At the scalar-relativistic PBE0 level, a neutral O atom interacting with a neutral Cr atom in vacuum (lowest electronic state found, relative to the separate atoms) (remark: not checked against measurements) shows an interaction potential at an internuclear distance of 0.125 Å of 9509.7 eV, an interaction potential at an internuclear distance of 0.15 Å of 6928.8 eV, an interaction potential at an internuclear distance of 0.2 Å of 3973.2 eV, an interaction potential at an internuclear distance of 0.25 Å of 2458.2 eV, an interaction potential at an internuclear distance of 0.3 Å of 1623.7 eV and an interaction potential at an internuclear distance of 0.35 Å of 1132.1 eV.

According to HSE06, wurtzite-type Zn₀.₆₇Mg₀.₃₃O containing Zr at 2.08% of cation sites and charge-balancing cation vacancies at 2.08% of cation sites (stress-free, one quasi-random Zn30Mg16ZrO48 cell) (remark: not checked against measurements) has a static dielectric tensor component ε_11 = ε_22 at constant strain (3 ∥ c) of 7.18 and an ε_∥(0) for E ∥ c at fixed strain of 9.20.